DFT results

r2SCAN+rVV10//rev-vdW-DF2 predicts that the reaction Nb(CH2)(CH3)2Cl2* → Nb(CH3)2Cl2* + CH2* on Si-terminated NbSi2(10-12) (remark: the same calculation in rev-vdW-DF2 missed its lab check; a bond is so stretched that an adsorbate may be little more than its pieces; the barrier may be far too high, as the path may not begin at the reactant's lowest pose) has a forward activation barrier from the adsorbed reactant of 1.36 eV.
rev-vdW-DF2//r2SCAN+rVV10 predicts that the reaction Zr* + 4 F* + 3 HCl(g) → Zr vacancy + ZrFCl3(g) + 3 HF(g) at a top Zr atom (originally bonded to already come out onto the surface, 6.4 Å from its site, and has 6 F) on fluorinated ($\bar{1}$11) facet of m-ZrO$_2$ carrying 18.0 F per square nanometre (after surface restructuring, in a cell of 1.33 nm²) (remark: r2SCAN+rVV10 missed its lab check on which materials etch; the surface has many rebuilt forms, and lower ones may exist; the surface is metastable, as it has a lower form) has a total reaction energy per atom removed of 2.69 eV.
r2SCAN + T-matrix and Boltzmann transport predicts that Ni on Ga's site in zinc-blende GaAs (F-43m) (charge -1, 2 unpaired electrons, no free-carrier scattering, 1e20 defects/cm³) (remark: this method missed its lab check on dopants that give free carriers; the defect's scattering is probably a little low; leaves out scattering by the defect's spin or reorientation) has a mean inverse phonon lifetime at 0.5 THz from defect-induced force-constant changes alone of 0.26 ns⁻¹, a mean inverse phonon lifetime at 1 THz from defect-induced force-constant changes alone of 11 ns⁻¹, a mean inverse phonon lifetime at 1.5 THz from defect-induced force-constant changes alone of 170 ns⁻¹, a mean inverse phonon lifetime at 2 THz from defect-induced force-constant changes alone of 43 ns⁻¹, a mean inverse phonon lifetime at 3 THz from defect-induced force-constant changes alone of 30 ns⁻¹ and a mean inverse phonon lifetime at 4 THz from defect-induced force-constant changes alone of 7.6 ns⁻¹.
ωB97M-V//PBE0-D3(BJ) gives the gas-phase reaction ZnH(NiPr2) → Zn + HNiPr2 (remark: not checked against measurements) a ΔrH(298 K) of 1.9 kJ mol⁻¹, a reaction Gibbs free energy at 298 K and 1 bar of -33 kJ mol⁻¹, a reaction Gibbs free energy at 500 K and 1 bar of -58 kJ mol⁻¹ and a reaction Gibbs free energy at 700 K and 1 bar of -82 kJ mol⁻¹.
PBEsol gives a single H adatom on monolayer WSe2 (remark: not checked against measurements) an adatom adsorption energy, E$_{ads}$ = E(slab+atom) − E(slab) − E(atom) of -1.012 eV.
PBEsol predicts that polar orthorhombic (Pca21) ZrO$_2$ with Ce on 3.12% of the cation sites (zero stress, single Zr$_{31}$CeO$_{64}$ SQS, single domain, axis 1 ∥ long axis, axis 3 ∥ P (fluorite reference)) (remark: not checked against measurements) has a piezoelectric constant e$_{33}$ of -1.62 C/m2, a piezoelectric constant e$_{31}$ of -1.54 C/m2, a piezoelectric constant e$_{32}$ of -1.81 C/m2, a piezoelectric constant e$_{15}$ of -0.24 C/m2 and a piezoelectric constant e$_{24}$ of 0.78 C/m2.
(RPA+rSE)@PBEsol//r2SCAN+rVV10 predicts that the reaction HCl(g) → HCl(surface, split or whole) on amorphous HfO2 with 6.7 OH per nm², after adsorbing 6.7 HCl per nm² (1.20 nm² cell) (remark: not checked against measurements; a rebuilt layer, which a real surface needn't reach; one patch of a glass that a learned potential made; rSE may overbind here) has a mean ΔE$_{rxn}$ from zero up to this coverage of -0.97 eV.
PBEsol + a Boltzmann size-effect model gives SrPt$_3$Al$_2$ (P6/mmm, no. 191) (single-crystalline, (10$\bar{1}$0) top surface, I ∥ [0001], specularity parameter p = 0 at all surfaces) (remark: not checked against measurements; its bulk resistivity comes from a calculation that missed its lab check; the lattice has imaginary phonons at 295 K in one or more functionals) a film resistivity ρ at t = 5 nm, T = 295 K of 7.94 uOhm cm, a film resistivity ρ at t = 10 nm, T = 295 K of 6.54 uOhm cm and a film resistivity ρ at t = 20 nm, T = 295 K of 5.80 uOhm cm.